Calculated properties

formula, symmetry, case, theory, remark, result
modified-fluorite RuO2, -, "substitutional yttrium on the ruthenium site (Y(Ru)), 1 in 8", HSE06 hybrid DFT, -, density of states within about 0.4 eV of the Fermi energy 0.282 states/eV per atom
Ti2Ni2Sn, "P42/mnm, No. 136", "neutral missing tin atom (v(Sn)), 40-atom cell, from the pure elements", r2SCAN+SOC, doubtful: it includes the strain energy of another functional's geometry, ΔEf 3.39 eV
Zr6Mn7, "R-3m, No. 166", "(10-11) surface plane, 12.5 Å film", HISS, -, density of states within about 0.2 eV of the Fermi energy 0.564 states/eV per atom
La2GaTe, "R-3m, No. 166", "(11-20) surface plane, 4.3 Å film", MACE-MPA-0 (machine-learned potential), -, surface energy σ 0.72 J/m2
BaCaPb, "P4/nmm, No. 129", "(101) surface plane, 13.3 Å film", HSE06 hybrid DFT, doubtful: the gap is so narrow that the bands may be crossed or inverted, calculated band gap Eg 0.05 eV
Hf3Ru2Ni, "P4/mmm, No. 123", "(110) surface plane, 4.5 Å film", HSE06 hybrid DFT, doubtful: it includes the strain energy of another functional's geometry, surface energy σ 2.01 J/m2
Ru3Ge, "P63/mmc, No. 194", -, r2SCAN meta-GGA, "doubtful: the average over energy may be far from the value at the Fermi level itself, and can even change the other way", density of states within about 0.4 eV of the Fermi energy 1.268 states/eV per atom
L12 Fe3Pt, -, "substitutional ruthenium on the platinum site (Ru(Pt)), 1 in 8", BEEF-vdW, -, density of states within about 0.4 eV of the Fermi energy 1.184 states/eV per atom; spin polarization near the Fermi level -49.72 %; highest spin magnetic moment among all atomic sites 2.765 Bohr magnetons
Ba4Mg4Si3Ge, Pm, -, GGA-PBEsol, -, S-wave velocity of the polycrystalline material 2.450 km s⁻¹; elastic-constant Debye temperature TD 269.3 K
PdAu6In2, C2/m, -, GGA-PBEsol, -, formation energy -0.19 eV atom⁻¹
HfO2, "Pbcn, No. 60", "substitutional nitrogen on the oxygen site (N(O)), 1 in 16", r2SCAN meta-GGA, -, unit-cell parameter a 4.904 Å; b-axis length 5.775 Å; lattice parameter c 5.247 Å; average nearest-neighbor distance at the 3-coordinate dopant site 2.145 Å; change in average atomic volume 1.061 %
thortveitite (Sc2Si2O7), "C2/m, No. 12", "substitutional selenium on the silicon site (Se(Si)), 1 in 8", PET-OMat-S (machine-learned potential), -, ΔE_sub 7.94 eV
ZrTa2AlC4, "P1, No. 1", -, N12, -, density of states within about 0.4 eV of the Fermi energy 0.192 states/eV per atom
YScRuAg, "P4mm, No. 99", "(110) surface plane, 4.7 Å film", HSE06 hybrid DFT, -, vacuum work function 3.36 eV
BaPt2In, P63/mmc, "(10-10) surface, 8.0 Å film", r2SCAN meta-GGA, doubtful, density of states within about 0.2 eV of the Fermi energy 0.595 states/eV per atom
Mg2Ga, "P63/mmc, No. 194", "substitutional indium on the magnesium site (In(Mg)), 1 in 36", BLYP, -, density of states within about 0.4 eV of the Fermi energy 0.386 states/eV per atom